Simulation summary

CH$_3$OH* fragmentation step giving CH$_3$* + OH* on a θ-CuAl$_2$(001) slab terminated by Al | rev-vdW-DF2 | TS C···O distance (bond cleavage) 2.14 Å | absolute value of the transition-state imaginary frequency, frozen slab 322 1/cm | q$_{ads}$(TS), net Bader charge -0.61 e | E$_{ZPE}$(TS) − E$_{ZPE}$(IS) -0.17 eV
dissociation of adsorbed HCHO into adsorbed CH$_2$ and O on Ru(10$\bar{1}$1) | rev-vdW-DF2 | TS C···O distance (bond cleavage) 1.97 Å | absolute value of the transition-state imaginary frequency, frozen slab 465 1/cm | q$_{ads}$(TS), net Bader charge -0.93 e | E$_{ZPE}$(TS) − E$_{ZPE}$(IS) -0.06 eV
the reaction CH3C(CH3)O* → CH3CCH3* + O* on Si-terminated C49-TiSi2(021) (axes a < c < b) | rev-vdW-DF2 | TS C···O distance (bond cleavage) 2.04 Å | absolute value of the transition-state imaginary frequency, frozen slab 128 1/cm | q$_{ads}$(TS), net Bader charge -1.49 e | E$_{ZPE}$(TS) − E$_{ZPE}$(IS) -0.09 eV
the reaction COOH* → CO* + OH* on Si-terminated tetragonal WSi2(112) | rev-vdW-DF2 | TS C···O distance (bond cleavage) 1.69 Å | absolute value of the transition-state imaginary frequency, frozen slab 245 1/cm | q$_{ads}$(TS), net Bader charge -0.89 e | E$_{ZPE}$(TS) − E$_{ZPE}$(IS) -0.06 eV
the reaction cyclo[C(CH2CH3)(O)CHCHCHCHCH]* → PhEt* + O* on Mo(321), PhEt: ethylbenzene | rev-vdW-DF2 | TS C···O distance (bond cleavage) 1.81 Å | absolute value of the transition-state imaginary frequency, frozen slab 281 1/cm | q$_{ads}$(TS), net Bader charge -1.74 e | E$_{ZPE}$(TS) − E$_{ZPE}$(IS) -0.04 eV
dissociation of adsorbed CCCH$_2$O into adsorbed CH$_2$CC and O on Cu(111) | rev-vdW-DF2 | TS C···O distance (bond cleavage) 2.12 Å | absolute value of the transition-state imaginary frequency, frozen slab 299 1/cm | q$_{ads}$(TS), net Bader charge -1.25 e | E$_{ZPE}$(TS) − E$_{ZPE}$(IS) -0.09 eV
CH$_3$C(O)CHC(CH$_2$)O* -> CH$_3$C(O)CHCCH$_2$* + O* on IrSi(011) with Si termination, in the b < a < c setting | rev-vdW-DF2 | TS C···O distance (bond cleavage) 2.47 Å | absolute value of the transition-state imaginary frequency, frozen slab 143 1/cm | q$_{ads}$(TS), net Bader charge -2.50 e | E$_{ZPE}$(TS) − E$_{ZPE}$(IS) -0.09 eV
CH$_3$C(CH)O* → CH$_3$CCH* + O* on N/Ti-terminated TiN(100) | rev-vdW-DF2 | TS C···O distance (bond cleavage) 2.26 Å | absolute value of the transition-state imaginary frequency, frozen slab 269 1/cm | q$_{ads}$(TS), net Bader charge -0.96 e | E$_{ZPE}$(TS) − E$_{ZPE}$(IS) -0.10 eV
the reaction CCHCH(O)CHC* → CCHCHCHC* + O* on Ir(111) | rev-vdW-DF2 | TS C···O distance (bond cleavage) 2.01 Å | absolute value of the transition-state imaginary frequency, frozen slab 325 1/cm | q$_{ads}$(TS), net Bader charge -1.12 e | E$_{ZPE}$(TS) − E$_{ZPE}$(IS) -0.04 eV
dissociation of adsorbed CHCHO into adsorbed C$_2$H$_2$ and O on Rh(111) | rev-vdW-DF2 | TS C···O distance (bond cleavage) 1.97 Å | absolute value of the transition-state imaginary frequency, frozen slab 428 1/cm | q$_{ads}$(TS), net Bader charge -0.77 e | E$_{ZPE}$(TS) − E$_{ZPE}$(IS) -0.08 eV
CH$_2$OH* → CH$_2$* + OH* over the Si-terminated (011) facet of RhSi (MnP-type structure, b < a < c) | rev-vdW-DF2 | TS C···O distance (bond cleavage) 1.91 Å | absolute value of the transition-state imaginary frequency, frozen slab 332 1/cm | q$_{ads}$(TS), net Bader charge -0.57 e | E$_{ZPE}$(TS) − E$_{ZPE}$(IS) -0.05 eV
the reaction CH2OH* → CH2* + OH* on Sc/Si-terminated ScSi(010) (axes c < a < b) | rev-vdW-DF2 | TS C···O distance (bond cleavage) 2.06 Å | absolute value of the transition-state imaginary frequency, frozen slab 405 1/cm | q$_{ads}$(TS), net Bader charge -0.98 e | E$_{ZPE}$(TS) − E$_{ZPE}$(IS) -0.10 eV
*CH$_3$O → *CH$_3$ + *O on RuAl(100) (Al-terminated) | rev-vdW-DF2 | TS C···O distance (bond cleavage) 2.23 Å | absolute value of the transition-state imaginary frequency, frozen slab 366 1/cm | q$_{ads}$(TS), net Bader charge -1.53 e | E$_{ZPE}$(TS) − E$_{ZPE}$(IS) -0.15 eV
COH* -> OH* + C* at the Si-terminated tetragonal MoSi$_2$ (112) surface | rev-vdW-DF2 | TS C···O distance (bond cleavage) 1.73 Å | absolute value of the transition-state imaginary frequency, frozen slab 352 1/cm | q$_{ads}$(TS), net Bader charge -1.99 e | E$_{ZPE}$(TS) − E$_{ZPE}$(IS) -0.05 eV
*CH$_3$O → *CH$_3$ + *O on Mo$_3$Si(110) (Si-terminated) | rev-vdW-DF2 | TS C···O distance (bond cleavage) 2.06 Å | absolute value of the transition-state imaginary frequency, frozen slab 438 1/cm | q$_{ads}$(TS), net Bader charge -1.11 e | E$_{ZPE}$(TS) − E$_{ZPE}$(IS) -0.12 eV
decomposition of surface-bound CHOH to surface-bound CH and OH on aluminum-terminated Al$_3$Ta(110) | rev-vdW-DF2 | TS C···O distance (bond cleavage) 1.82 Å | absolute value of the transition-state imaginary frequency, frozen slab 295 1/cm | q$_{ads}$(TS), net Bader charge -1.68 e | E$_{ZPE}$(TS) − E$_{ZPE}$(IS) -0.04 eV
dissociation of adsorbed HCOO into adsorbed HCO and O on W(110) | rev-vdW-DF2 (remark: the saddle has no imaginary mode on a rigid slab; the saddle is mainly another motion than the bond's breaking) | TS C···O distance (bond cleavage) 1.50 Å | q$_{ads}$(TS), net Bader charge -1.46 e | E$_{ZPE}$(TS) − E$_{ZPE}$(IS) -0.03 eV
the reaction CH3O* → CH3* + O* on Mo/N-terminated β-Mo2N(001) | rev-vdW-DF2 | TS C···O distance (bond cleavage) 1.82 Å | absolute value of the transition-state imaginary frequency, frozen slab 645 1/cm | q$_{ads}$(TS), net Bader charge -0.85 e | E$_{ZPE}$(TS) − E$_{ZPE}$(IS) -0.10 eV
surface reaction COH(ads) → OH(ads) + C(ads) on Ni-terminated δ-Ni$_2$Si(100) (indexed with b < a < c) | rev-vdW-DF2 | TS C···O distance (bond cleavage) 2.15 Å | absolute value of the transition-state imaginary frequency, frozen slab 180 1/cm | q$_{ads}$(TS), net Bader charge -1.32 e | E$_{ZPE}$(TS) − E$_{ZPE}$(IS) -0.05 eV